DFT results

Formula; Symmetry; Case; Functional; Remark; Surface energy σ [J/m2]
Mg3WN3; Cmcm; (001) surface, 8.9 Å film; HSE; doubtful: it includes the strain energy of another functional's geometry; 1.1